intermediate in the gas-phase ligand-exchange reaction WOF4 + Al(CH3)2Cl → WOClF3 + Al(CH3)2F, singlet, with both the old and the new bonds by ωB97X-D3(BJ) => S_rel (298 K, 1 bar, separated reactants as zero) -178.2 J/(mol K), sum of Hirshfeld charges on the atoms of the first reactant -0.08 e
product complex of the gas-phase ligand exchange TiCpCl3 + Zn(C2H5)2 → Ti(C2H5)CpCl2 + Zn(C2H5)Cl, singlet by ωB97X-D3(BJ) => S_rel (298 K, 1 bar, separated reactants as zero) -196.6 J/(mol K), r(Cl-Zn) for the shorter additional inter-reactant bond 2.78 Å, Cl-Zn Mayer bond index for the shorter of the additional bonds between the reactant fragments 0.15, chlorine–zinc interatomic distance (longer additional reactant–reactant bond) 2.80 Å, MBO(Cl–Zn) for the longer additional inter-reactant bond 0.14, sum of Hirshfeld charges on the atoms of the first reactant -0.11 e
complex between the products HfH2(CH3O)2 and CH3OH of the gas-phase HfH(CH3O)3 + H2 protolysis, singlet by ωB97X-D3(BJ) => S_rel (298 K, 1 bar, separated reactants as zero) -110.9 J/(mol K), sum of Hirshfeld charges on the atoms of the first reactant 0.03 e
reactant complex of the gas-phase ligand exchange Cu(dmap)2 + SiH3N(CH3)2 → Cu(N(CH3)2)(dmap) + SiH3OCH(CH2N(CH3)2)(CH3), doublet; dmap: 1-dimethylamino-2-propoxide by ωB97X-D3(BJ) => S_rel (298 K, 1 bar, separated reactants as zero) -200.6 J/(mol K), sum of Hirshfeld charges on the atoms of the first reactant 0.02 e, spin density summed over the first reactant's atoms 0.97
reactant-side complex (gas-phase ligand exchange, InF3 + BCl3 → InClF2 + BCl2F), singlet by ωB97X-D3(BJ) => S_rel (298 K, 1 bar, separated reactants as zero) -134.2 J/(mol K), sum of Hirshfeld charges on the atoms of the first reactant -0.29 e
intermediate in the gas-phase ligand-exchange reaction HfH2(CH3O)2 + BH3 → HfH3(CH3O) + BH2OCH3, singlet, with both the old and the new bonds by ωB97X-D3(BJ) => S_rel (298 K, 1 bar, separated reactants as zero) -177.4 J/(mol K), r(Hf–B) for the extra bond linking the two reactants 2.39 Å, bond order (Mayer) of the additional Hf···B bonding interaction between the reactants 0.29, r(Hf–H) for the extra bond linking the two reactants 2.24 Å, bond order (Mayer) of the additional Hf···H bonding interaction between the reactants 0.21, sum of Hirshfeld charges on the atoms of the first reactant 0.14 e
pre-reaction complex of the gas-phase protolysis AlF2I + HI → AlFI2 + HF, singlet by ωB97X-D3(BJ) => S_rel (298 K, 1 bar, separated reactants as zero) -122.7 J/(mol K), sum of Hirshfeld charges on the atoms of the first reactant -0.31 e
product complex (PC) of the gas-phase protolysis reaction Sn(N(CH3)2)4 + HCl → Sn(N(CH3)2)3Cl + HN(CH3)2, singlet by ωB97X-D3(BJ) => S_rel (298 K, 1 bar, separated reactants as zero) -142.1 J/(mol K), sum of Hirshfeld charges on the atoms of the first reactant 0.12 e
product complex of the gas-phase ligand exchange MoH2Cp2 + SiCl4 → MoHCp2Cl + SiHCl3, singlet by ωB97X-D3(BJ) => S_rel (298 K, 1 bar, separated reactants as zero) -140.3 J/(mol K), sum of Hirshfeld charges on the atoms of the first reactant 0.32 e
exit-channel complex of the gas-phase MoH2Cl2 + AlH3 → MoH3Cl + AlH2Cl ligand exchange, triplet by ωB97X-D3(BJ) => S_rel (298 K, 1 bar, separated reactants as zero) -140.6 J/(mol K), r(Mo–Al) for the extra bond linking the two reactants 2.61 Å, bond order (Mayer) of the additional Mo···Al bonding interaction between the reactants 0.58, r(Mo–H) for the extra bond linking the two reactants 1.74 Å, bond order (Mayer) of the additional Mo···H bonding interaction between the reactants 0.62, r(H–Al) for the extra bond linking the two reactants 1.74 Å
the reactant complex of the gas-phase ligand exchange CuI + SiH2Cl2 → CuH + SiHCl2I, singlet by ωB97X-D3(BJ) => S_rel (298 K, 1 bar, separated reactants as zero) -136.2 J/(mol K), r(Cu–Cl) for the extra bond linking the two reactants 2.24 Å, bond order (Mayer) of the additional Cu···Cl bonding interaction between the reactants 0.48, sum of Hirshfeld charges on the atoms of the first reactant -0.15 e
reactant complex of the gas-phase protolysis CuI + HN(CH3)2 → Cu(N(CH3)2) + HI, singlet by ωB97X-D3(BJ) => S_rel (298 K, 1 bar, separated reactants as zero) -148.4 J/(mol K), sum of Hirshfeld charges on the atoms of the first reactant -0.24 e
reactant-side complex (gas-phase ligand exchange, ZrH3Cl + AlH3 → ZrH4 + AlH2Cl), singlet by ωB97X-D3(BJ) => S_rel (298 K, 1 bar, separated reactants as zero) -147.7 J/(mol K), r(Zr–Al) for the extra bond linking the two reactants 2.62 Å, bond order (Mayer) of the additional Zr···Al bonding interaction between the reactants 0.58, r(Zr–H) for the extra bond linking the two reactants 2.09 Å, bond order (Mayer) of the additional Zr···H bonding interaction between the reactants 0.34, r(H–Al) for the extra bond linking the two reactants 1.67 Å
product complex of the gas-phase protolysis Ru(dmpd)2 + HI → Ru(dmpd)I + Hdmpd, singlet; Hdmpd: 2,4-dimethyl-1,3-pentadiene, dmpd: 2,4-dimethylpentadienyl by ωB97X-D3(BJ) => S_rel (298 K, 1 bar, separated reactants as zero) -142.6 J/(mol K), sum of Hirshfeld charges on the atoms of the first reactant 0.24 e
the reactant complex of the gas-phase ligand exchange NbI5 + Al(CH3)2Cl → NbClI4 + Al(CH3)2I, singlet by ωB97X-D3(BJ) => S_rel (298 K, 1 bar, separated reactants as zero) -169.3 J/(mol K), sum of Hirshfeld charges on the atoms of the first reactant 0.30 e
reactant complex of the gas-phase protolysis Pt(CH3)CpCl2 + HCl → PtCpCl3 + CH4, singlet by ωB97X-D3(BJ) => S_rel (298 K, 1 bar, separated reactants as zero) -128.2 J/(mol K), sum of Hirshfeld charges on the atoms of the first reactant 0.08 e
reactant-side complex (gas-phase ligand exchange, Rh(CH3)Cl2 + Al(CH3)3 → Rh(CH3)2Cl + Al(CH3)2Cl), triplet by ωB97X-D3(BJ) => S_rel (298 K, 1 bar, separated reactants as zero) -173.9 J/(mol K), r(Rh–Al) for the extra bond linking the two reactants 2.53 Å, bond order (Mayer) of the additional Rh···Al bonding interaction between the reactants 0.35, sum of Hirshfeld charges on the atoms of the first reactant -0.04 e, spin density summed over the first reactant's atoms 1.75
the product complex of the gas-phase abstraction TiF4 + GeH3 → TiF3 + GeH3F, doublet by ωB97X-D3(BJ) => S_rel (298 K, 1 bar, separated reactants as zero) -124.7 J/(mol K), sum of Hirshfeld charges on the atoms of the first reactant -0.36 e, spin density summed over the first reactant's atoms 0.99
the product complex of the gas-phase ligand exchange NbH3Cl2 + AlH3 → NbH4Cl + AlH2Cl, singlet by ωB97X-D3(BJ) => S_rel (298 K, 1 bar, separated reactants as zero) -153.1 J/(mol K), r(Nb–Al) for the extra bond linking the two reactants 2.70 Å, bond order (Mayer) of the additional Nb···Al bonding interaction between the reactants 0.49, r(Nb–H) for the extra bond linking the two reactants 1.88 Å, bond order (Mayer) of the additional Nb···H bonding interaction between the reactants 0.51, sum of Hirshfeld charges on the atoms of the first reactant -0.08 e
the reactant complex of the gas-phase abstraction Pt(MeCp)(CH3)3 + O → Pt(cyclo[C(CH2)CHCHCHCH])(CH3)3 + OH, triplet by ωB97X-D3(BJ) => S_rel (298 K, 1 bar, separated reactants as zero) -116.4 J/(mol K), r(Pt–O) for the extra bond linking the two reactants 1.98 Å, bond order (Mayer) of the additional Pt···O bonding interaction between the reactants 0.74, sum of Hirshfeld charges on the atoms of the first reactant 0.35 e, spin density summed over the first reactant's atoms 1.06
the reactant complex of the gas-phase ligand exchange SiH2ClCH3 + Al(CH3)3 → SiH2(CH3)2 + Al(CH3)2Cl, singlet by ωB97X-D3(BJ) => S_rel (298 K, 1 bar, separated reactants as zero) -156.5 J/(mol K), sum of Hirshfeld charges on the atoms of the first reactant 0.22 e
reactant-side complex (gas-phase ligand exchange, CoCl2 + SiH2Cl2 → CoHCl + SiHCl3), quartet by ωB97X-D3(BJ) => S_rel (298 K, 1 bar, separated reactants as zero) -132.1 J/(mol K), r(Co–Cl) for the extra bond linking the two reactants 2.45 Å, bond order (Mayer) of the additional Co···Cl bonding interaction between the reactants 0.38, sum of Hirshfeld charges on the atoms of the first reactant -0.16 e, spin density summed over the first reactant's atoms 2.94
the reactant complex of the gas-phase protolysis Ir(acac)(cod) + H2O2 → Ir(OOH)(cod) + Hacac, singlet; Hacac: acetylacetone (enol), acac: acetylacetonate, cod: 1,5-cyclooctadiene by ωB97X-D3(BJ) => S_rel (298 K, 1 bar, separated reactants as zero) -148.8 J/(mol K), sum of Hirshfeld charges on the atoms of the first reactant 0.10 e
exit-channel complex of the gas-phase MoF5 + BCl3 → MoClF4 + BCl2F ligand exchange, doublet by ωB97X-D3(BJ) => S_rel (298 K, 1 bar, separated reactants as zero) -157.4 J/(mol K), sum of Hirshfeld charges on the atoms of the first reactant 0.03 e, spin density summed over the first reactant's atoms 0.92
reactant complex of the gas-phase oxidative addition Cu(hfac) + N2H4 → Cu(hfac)(NH2)2, singlet; hfac: hexafluoroacetylacetonate by ωB97X-D3(BJ) => S_rel (298 K, 1 bar, separated reactants as zero) -155.4 J/(mol K), sum of Hirshfeld charges on the atoms of the first reactant -0.18 e
product complex of the gas-phase ligand exchange AlH(CH3)2 + Al(N(CH3)2)3 → AlH(N(CH3)2)(CH3) + Al(N(CH3)2)2(CH3), singlet by ωB97X-D3(BJ) => S_rel (298 K, 1 bar, separated reactants as zero) -216.8 J/(mol K), r(Al–N) for the extra bond linking the two reactants 1.95 Å, bond order (Mayer) of the additional Al···N bonding interaction between the reactants 0.63, sum of Hirshfeld charges on the atoms of the first reactant -0.20 e
the reactant complex of the gas-phase protolysis Co(acac)2 + (CH3)2NNH2 → Co(CH3N(CH3)NH)(acac) + Hacac, quartet; Hacac: acetylacetone (enol), acac: acetylacetonate by ωB97X-D3(BJ) => S_rel (298 K, 1 bar, separated reactants as zero) -175.1 J/(mol K), sum of Hirshfeld charges on the atoms of the first reactant -0.17 e, spin density summed over the first reactant's atoms 2.94
the reactant complex of the gas-phase ligand exchange InHF2 + BH3 → InH2F + BH2F, singlet by ωB97X-D3(BJ) => S_rel (298 K, 1 bar, separated reactants as zero) -138.4 J/(mol K), r(In–B) for the extra bond linking the two reactants 2.31 Å, bond order (Mayer) of the additional In···B bonding interaction between the reactants 0.40, r(H–B) for the extra bond linking the two reactants 1.30 Å, bond order (Mayer) of the additional H···B bonding interaction between the reactants 0.59, sum of Hirshfeld charges on the atoms of the first reactant 0.17 e
PtCl2(CO)2·(CH3)2NNH2 adduct preceding gas-phase protolysis to Pt(CH3N(CH3)NH)Cl(CO)2 and HCl, singlet by ωB97X-D3(BJ) => S_rel (298 K, 1 bar, separated reactants as zero) -163.7 J/(mol K), sum of Hirshfeld charges on the atoms of the first reactant -0.01 e
reactant complex of the gas-phase ligand exchange Ni(EtCp)2 + AlCl3 → Ni(EtCp)Cl + Al(EtCp)Cl2, triplet by ωB97X-D3(BJ) => S_rel (298 K, 1 bar, separated reactants as zero) -178.6 J/(mol K), sum of Hirshfeld charges on the atoms of the first reactant 0.37 e, spin density summed over the first reactant's atoms 1.96
the reactant complex of the gas-phase protolysis Pt(CH3)2(cod) + CH3CH2OH → Pt(CH3CH2O)(CH3)(cod) + CH4, singlet; cod: 1,5-cyclooctadiene by ωB97X-D3(BJ) => S_rel (298 K, 1 bar, separated reactants as zero) -154.1 J/(mol K), sum of Hirshfeld charges on the atoms of the first reactant 0.05 e
the product complex of the gas-phase abstraction W(CH3)6 + NH2 → W(CH2)(CH3)5 + NH3, doublet by ωB97X-D3(BJ) => S_rel (298 K, 1 bar, separated reactants as zero) -147.3 J/(mol K), r(W–N) for the extra bond linking the two reactants 2.32 Å, bond order (Mayer) of the additional W···N bonding interaction between the reactants 0.46, sum of Hirshfeld charges on the atoms of the first reactant -0.12 e, spin density summed over the first reactant's atoms 0.99